Calculated properties

1. MnYFrSe3 (Cmcm, orthorhombic): r²SCAN+rVV10 shifted to the HSE06 gap absorption threshold for vertical transitions at α = 1 μm⁻¹ 3.16 eV, calculated excess of the optical onset over the energy gap 0.16 eV, absorption threshold for vertical transitions at α = 10 μm⁻¹ 3.26 eV, α_direct at λ = 589 nm 0.00 per μm, ideal PCE at 0.5 μm absorber thickness (direct transitions only) 3.1 %
2. Ag3Au2In (C2/c): r2SCAN formation energy -0.04 eV atom⁻¹
3. YCa5 (Cm, monoclinic): r2SCAN V/N 41.1 A^3/atom
4. AlGaHgSe4 (I-4, tetragonal): r²SCAN+rVV10 Ga-site Vzz 1.45 ×10²¹ V/m², EFG asymmetry parameter η at the Ga site 0.00, magnitude of the Ga quadrupole coupling constant 5.99 MHz, highest zero-field quadrupole resonance frequency of the Ga nuclei 3.00 MHz, Al-site Vzz -0.58 ×10²¹ V/m², EFG asymmetry parameter η at the Al site 0.00
5. GaYCs2Br6 (P21/c, monoclinic): r²SCAN + SOC r2SCAN gap with SOC 3.41 eV
6. LiBS3 (Pnma, orthorhombic): r2SCAN magnitude of the B quadrupole coupling constant 0.189 MHz, highest zero-field quadrupole resonance frequency of the B nuclei 0.095 MHz
7. AmAgCs2I6 (Fm-3m, cubic): HSE06 calculated min. direct gap 1.13 eV
8. PdLaCa (P21/c, monoclinic): r2SCAN calcium 3d density of states at the Fermi energy per eV per calcium atom 0.54, lanthanum 5d density of states at the Fermi energy per eV per lanthanum atom 1.30, lanthanum 4f density of states at the Fermi energy per eV per lanthanum atom 0.10, palladium 4d density of states at the Fermi energy per eV per palladium atom 0.11
9. LaBa2F8 (I4/mmm, tetragonal): r2SCAN Ba-site Vzz 2.66 ×10²¹ V/m², EFG asymmetry parameter η at the Ba site 0.55, magnitude of the Ba quadrupole coupling constant 15.2 MHz, highest zero-field quadrupole resonance frequency of the Ba nuclei 7.95 MHz, La-site Vzz 4.77 ×10²¹ V/m², EFG asymmetry parameter η at the La site 0.32
10. Mo7W5 (C2/m, monoclinic): r2SCAN bulk modulus B 292 GPa
11. AlGa4Zn7 (P-3m1, trigonal): r2SCAN real relative permittivity (n² − k²) at 633 nm -40, imaginary part of the dielectric function at 633 nm 23
12. C5H13KN2O9P2 (P-1, triclinic): r²SCAN+rVV10 elastic constant C11 61.5 GPa, elastic constant C12 19.2 GPa, elastic constant C13 15.9 GPa, elastic constant C22 32.3 GPa, elastic constant C23 17.8 GPa, elastic constant C33 51.5 GPa
13. IrYP (I41md, tetragonal): r2SCAN wavelength of the reflectance dip 570 nm, reflectance at the dip 45 %
14. rock-salt LaTe (Fm-3m): r²SCAN+rVV10 bulk modulus B 61 GPa; vs expt.: bulk modulus = 60.6 GPa
15. La2AlN3 (C2/c): r²SCAN shifted to the HSE06 gap refractive index at 589 nm in a direction 3° from the a axis 2.70, refractive index (589 nm, nearly ⊥ ab plane) 2.80, nb(589 nm) 2.84
16. BaLaPt (P-3m1): r²SCAN+rVV10 number of electrons in occupied 5d states per Pt atom 9.0, DOS-weighted average of E − EF over occupied Pt 5d states -3.61 eV
17. Hf6ZnIn2 (P-62m): r2SCAN average Bader charge of Hf 0.79 e, average Bader charge of Zn -1.78 e, average Bader charge of In -1.48 e
18. AlRu5Mg2P2 (P4/mbm, tetragonal): r2SCAN lightness in the CIE L*a*b* color space 71, CIELAB red-green coordinate a* -4, CIELAB yellow-blue coordinate b* 5, C* value in CIELAB color space 6
19. NbTi2As2 (P4/mbm, tetragonal): r2SCAN volume-specific absorption cross-section σ_abs/V of a small sphere in H₂O (400–700 nm) 15 μm²/μm³, volume-specific absorption cross-section σ_abs/V of a small sphere in H₂O (700–1350 nm) 5.5 μm²/μm³
20. LaPd2Bi (Pmmn): r2SCAN wavelength of the reflectance dip 440 nm, reflectance at the dip 37 %
21. ZnPt2Fe (P4/mmm, tetragonal): HSE06 calculated band-gap energy 0.00 eV
22. Ga9Zn2Y3 (Immm, orthorhombic): r2SCAN wavelength of the reflectance dip 430 nm, reflectance at the dip 61 %
23. hexagonal NiCoP (P-62m, hexagonal): r2SCAN R(450 nm) 51 %, R(550 nm) 52 %, R(633 nm) 51 %, R(650 nm) 51 %
24. Ni5Ba2Ge4 (C2/m, monoclinic): r2SCAN (remark: metallic, and in good metals electrons carry most of the heat) κe (Wiedemann–Franz, 300 K) 11 W/(m·K), B/G ratio 2.50, longitudinal speed of sound 3.95 km/s, transverse elastic wave velocity vt 2.02 km/s, mean sound velocity vm 2.26 km/s, Debye temp. 252 K, minimum lattice contribution to the thermal conductivity 0.62 W/(m·K)